Calculated properties

r2SCAN+rVV10 gives a-Al0.58Mg0.21Ti0.21O1.5 (remark: a learned potential made the glass) a harmonic phonon specific heat at 100 K of 0.242 J/g·K, a harmonic phonon specific heat at 150 K of 0.414 J/g·K, a harmonic phonon specific heat at 200 K of 0.561 J/g·K, a harmonic phonon specific heat at 250 K of 0.678 J/g·K, a harmonic phonon specific heat at 300 K of 0.770 J/g·K and a harmonic phonon specific heat at 400 K of 0.893 J/g·K. r2SCAN+rVV10 gives amorphous As42Ge23Te35 (remark: a learned potential made the glass) a harmonic phonon specific heat at 500 K of 0.264 J/g·K and a harmonic phonon specific heat at 600 K of 0.266 J/g·K. r2SCAN+rVV10 gives amorphous aluminum hafnium lanthanum oxynitride (Al0.56Hf0.29La0.15O1.344N0.201) (remark: a learned potential made the glass) a harmonic phonon specific heat at 100 K of 0.150 J/g·K, a harmonic phonon specific heat at 150 K of 0.233 J/g·K, a harmonic phonon specific heat at 200 K of 0.303 J/g·K, a harmonic phonon specific heat at 250 K of 0.358 J/g·K, a harmonic phonon specific heat at 300 K of 0.400 J/g·K and a harmonic phonon specific heat at 400 K of 0.456 J/g·K. r2SCAN+rVV10 predicts that a-Se0.53Ge0.39S0.08 (remark: a learned potential made the glass) has a harmonic phonon specific heat at 100 K of 0.226 J/g·K, a harmonic phonon specific heat at 150 K of 0.275 J/g·K, a harmonic phonon specific heat at 200 K of 0.300 J/g·K, a harmonic phonon specific heat at 250 K of 0.314 J/g·K, a harmonic phonon specific heat at 300 K of 0.322 J/g·K and a harmonic phonon specific heat at 400 K of 0.331 J/g·K. r2SCAN+rVV10 gives a-Al0.28Si0.27K0.25B0.2O1.39 (remark: a learned potential made the glass) a harmonic phonon specific heat at 500 K of 0.974 J/g·K and a harmonic phonon specific heat at 600 K of 1.03 J/g·K. r2SCAN meta-GGA gives amorphous Fe73P19B8 (remark: a learned potential made the glass) a harmonic phonon specific heat at 100 K of 0.246 J/g·K, a harmonic phonon specific heat at 150 K of 0.346 J/g·K, a harmonic phonon specific heat at 200 K of 0.404 J/g·K, a harmonic phonon specific heat at 250 K of 0.439 J/g·K, a harmonic phonon specific heat at 300 K of 0.462 J/g·K and a harmonic phonon specific heat at 400 K of 0.487 J/g·K. r2SCAN+rVV10 predicts that a-Sn0.52Ga0.31W0.17O2.02 (remark: a learned potential made the glass) has a harmonic phonon specific heat at 500 K of 0.450 J/g·K and a harmonic phonon specific heat at 600 K of 0.467 J/g·K. r2SCAN meta-GGA gives aluminum-lanthanum metallic glass (90 at.% Al and 10 at.% La) (remark: a learned potential made the glass) a harmonic phonon specific heat at 100 K of 0.344 J/g·K, a harmonic phonon specific heat at 150 K of 0.467 J/g·K, a harmonic phonon specific heat at 200 K of 0.534 J/g·K, a harmonic phonon specific heat at 250 K of 0.571 J/g·K, a harmonic phonon specific heat at 300 K of 0.594 J/g·K and a harmonic phonon specific heat at 400 K of 0.618 J/g·K. r2SCAN+rVV10 predicts that a-Ta0.52Al0.48O2.02 (remark: a learned potential made the glass) has a harmonic phonon specific heat at 100 K of 0.142 J/g·K, a harmonic phonon specific heat at 150 K of 0.220 J/g·K, a harmonic phonon specific heat at 200 K of 0.286 J/g·K, a harmonic phonon specific heat at 250 K of 0.337 J/g·K, a harmonic phonon specific heat at 300 K of 0.377 J/g·K and a harmonic phonon specific heat at 400 K of 0.431 J/g·K. r2SCAN meta-GGA predicts that Fe0.6P0.24B0.1Ta0.06 metallic glass (remark: a learned potential made the glass) has a harmonic phonon specific heat at 500 K of 0.447 J/g·K and a harmonic phonon specific heat at 600 K of 0.454 J/g·K. r2SCAN+rVV10 gives a-Te0.88Ga0.12 (remark: a learned potential made the glass) a harmonic phonon specific heat at 100 K of 0.172 J/g·K, a harmonic phonon specific heat at 150 K of 0.189 J/g·K, a harmonic phonon specific heat at 200 K of 0.196 J/g·K, a harmonic phonon specific heat at 250 K of 0.200 J/g·K, a harmonic phonon specific heat at 300 K of 0.202 J/g·K and a harmonic phonon specific heat at 400 K of 0.204 J/g·K. r2SCAN+rVV10 gives amorphous indium gallium zinc oxide (Ga/(In+Ga+Zn) = 0.32, Zn/(In+Ga+Zn) = 0.07) (remark: a learned potential made the glass) a harmonic phonon specific heat at 500 K of 0.462 J/g·K and a harmonic phonon specific heat at 600 K of 0.475 J/g·K. r2SCAN+rVV10 gives amorphous Al61Si21La18 oxynitride with 40% N (remark: a learned potential made the glass) a harmonic phonon specific heat at 500 K of 0.719 J/g·K and a harmonic phonon specific heat at 600 K of 0.757 J/g·K. r2SCAN+rVV10 gives a-SiCNH (atomic ratio Si:C:N:H = 31:35:16:18, mass density 2.638 g cm⁻³) (remark: a learned potential made the glass) a harmonic phonon specific heat at 500 K of 1.12 J/g·K and a harmonic phonon specific heat at 600 K of 1.22 J/g·K. r2SCAN+rVV10 predicts that amorphous Si52B25Zr23 oxide (remark: a learned potential made the glass) has a harmonic phonon specific heat at 500 K of 0.828 J/g·K and a harmonic phonon specific heat at 600 K of 0.881 J/g·K. r2SCAN+rVV10 gives a-S0.49Ge0.3Te0.21 (remark: a learned potential made the glass) a harmonic phonon specific heat at 100 K of 0.224 J/g·K, a harmonic phonon specific heat at 150 K of 0.282 J/g·K, a harmonic phonon specific heat at 200 K of 0.317 J/g·K, a harmonic phonon specific heat at 250 K of 0.338 J/g·K, a harmonic phonon specific heat at 300 K of 0.352 J/g·K and a harmonic phonon specific heat at 400 K of 0.366 J/g·K. r2SCAN+rVV10 predicts that a-Ta0.67Si0.33O2.33 (remark: a learned potential made the glass) has a harmonic phonon specific heat at 100 K of 0.142 J/g·K, a harmonic phonon specific heat at 150 K of 0.210 J/g·K, a harmonic phonon specific heat at 200 K of 0.265 J/g·K, a harmonic phonon specific heat at 250 K of 0.308 J/g·K, a harmonic phonon specific heat at 300 K of 0.342 J/g·K and a harmonic phonon specific heat at 400 K of 0.390 J/g·K. r2SCAN+rVV10 predicts that a-Ge0.48Se0.32Te0.2 (remark: a learned potential made the glass) has a harmonic phonon specific heat at 100 K of 0.213 J/g·K, a harmonic phonon specific heat at 150 K of 0.249 J/g·K, a harmonic phonon specific heat at 200 K of 0.266 J/g·K, a harmonic phonon specific heat at 250 K of 0.274 J/g·K, a harmonic phonon specific heat at 300 K of 0.279 J/g·K and a harmonic phonon specific heat at 400 K of 0.284 J/g·K. r2SCAN meta-GGA predicts that amorphous Co55B22Al18Sc5 (remark: a learned potential made the glass) has a harmonic phonon specific heat at 100 K of 0.232 J/g·K, a harmonic phonon specific heat at 150 K of 0.345 J/g·K, a harmonic phonon specific heat at 200 K of 0.418 J/g·K, a harmonic phonon specific heat at 250 K of 0.466 J/g·K, a harmonic phonon specific heat at 300 K of 0.497 J/g·K and a harmonic phonon specific heat at 400 K of 0.535 J/g·K. r2SCAN meta-GGA predicts that Mo0.49Si0.29Al0.22 metallic glass (remark: a learned potential made the glass) has a harmonic phonon specific heat at 500 K of 0.389 J/g·K and a harmonic phonon specific heat at 600 K of 0.395 J/g·K. r2SCAN+rVV10 predicts that a-SiBNH (atomic ratio Si:B:N:H = 23:29:25:23, mass density 1.845 g cm⁻³) (remark: a learned potential made the glass) has a harmonic phonon specific heat at 500 K of 1.28 J/g·K and a harmonic phonon specific heat at 600 K of 1.39 J/g·K. r2SCAN+rVV10 gives amorphous Sn71Ga16Mg13 oxide (remark: a learned potential made the glass) a harmonic phonon specific heat at 500 K of 0.486 J/g·K and a harmonic phonon specific heat at 600 K of 0.503 J/g·K. r2SCAN+rVV10 predicts that amorphous indium zinc oxide (Zn/(In+Zn) = 0.5) (remark: a learned potential made the glass) has a harmonic phonon specific heat at 100 K of 0.192 J/g·K, a harmonic phonon specific heat at 150 K of 0.274 J/g·K, a harmonic phonon specific heat at 200 K of 0.336 J/g·K, a harmonic phonon specific heat at 250 K of 0.379 J/g·K, a harmonic phonon specific heat at 300 K of 0.410 J/g·K and a harmonic phonon specific heat at 400 K of 0.447 J/g·K. r2SCAN+rVV10 predicts that a-Te0.54Sb0.46 (remark: a learned potential made the glass) has a harmonic phonon specific heat at 100 K of 0.170 J/g·K, a harmonic phonon specific heat at 150 K of 0.185 J/g·K, a harmonic phonon specific heat at 200 K of 0.191 J/g·K, a harmonic phonon specific heat at 250 K of 0.194 J/g·K, a harmonic phonon specific heat at 300 K of 0.196 J/g·K and a harmonic phonon specific heat at 400 K of 0.197 J/g·K. r2SCAN+rVV10 gives a-Hf0.39La0.26Al0.24Ta0.11O1.81 (remark: a learned potential made the glass) a harmonic phonon specific heat at 500 K of 0.386 J/g·K and a harmonic phonon specific heat at 600 K of 0.400 J/g·K. r2SCAN+rVV10 gives a-Hf0.54Sc0.25La0.21O1.77 (remark: a learned potential made the glass) a harmonic phonon specific heat at 500 K of 0.378 J/g·K and a harmonic phonon specific heat at 600 K of 0.389 J/g·K. r2SCAN+rVV10 predicts that amorphous tin gallium indium oxide (Ga/(Sn+Ga+In) = 0.4, In/(Sn+Ga+In) = 0.11) (remark: a learned potential made the glass) has a harmonic phonon specific heat at 100 K of 0.168 J/g·K, a harmonic phonon specific heat at 150 K of 0.252 J/g·K, a harmonic phonon specific heat at 200 K of 0.319 J/g·K, a harmonic phonon specific heat at 250 K of 0.369 J/g·K, a harmonic phonon specific heat at 300 K of 0.406 J/g·K and a harmonic phonon specific heat at 400 K of 0.454 J/g·K. r2SCAN+rVV10 gives a-Zn0.32Al0.31In0.28Sn0.09O1.38 (remark: a learned potential made the glass) a harmonic phonon specific heat at 100 K of 0.197 J/g·K, a harmonic phonon specific heat at 150 K of 0.292 J/g·K, a harmonic phonon specific heat at 200 K of 0.368 J/g·K, a harmonic phonon specific heat at 250 K of 0.426 J/g·K, a harmonic phonon specific heat at 300 K of 0.469 J/g·K and a harmonic phonon specific heat at 400 K of 0.526 J/g·K. r2SCAN+rVV10 gives amorphous Si62Sr38 oxynitride with 37% N (remark: a learned potential made the glass) a harmonic phonon specific heat at 100 K of 0.223 J/g·K, a harmonic phonon specific heat at 150 K of 0.329 J/g·K, a harmonic phonon specific heat at 200 K of 0.416 J/g·K, a harmonic phonon specific heat at 250 K of 0.487 J/g·K, a harmonic phonon specific heat at 300 K of 0.544 J/g·K and a harmonic phonon specific heat at 400 K of 0.628 J/g·K. r2SCAN+rVV10 predicts that a-Zr0.44La0.22Si0.2Hf0.14O1.89 (remark: a learned potential made the glass) has a harmonic phonon specific heat at 500 K of 0.482 J/g·K and a harmonic phonon specific heat at 600 K of 0.499 J/g·K. r2SCAN+rVV10 gives a-Te0.49Se0.46P0.05 (remark: a learned potential made the glass) a harmonic phonon specific heat at 100 K of 0.194 J/g·K, a harmonic phonon specific heat at 150 K of 0.218 J/g·K, a harmonic phonon specific heat at 200 K of 0.230 J/g·K, a harmonic phonon specific heat at 250 K of 0.236 J/g·K, a harmonic phonon specific heat at 300 K of 0.239 J/g·K and a harmonic phonon specific heat at 400 K of 0.243 J/g·K. r2SCAN+rVV10 predicts that amorphous Ta50Ti32Bi18 oxide (remark: a learned potential made the glass) has a harmonic phonon specific heat at 500 K of 0.392 J/g·K and a harmonic phonon specific heat at 600 K of 0.406 J/g·K.